First-principles data

Compound & Space group & Case & Functional & HSE06 band gap with 18% exact exchange [eV] \\
\hline
rhombohedral VLiS$_2$ & R-3m, #166 & share: 18 & HSE06 with 18% exact exchange & 1.15 \\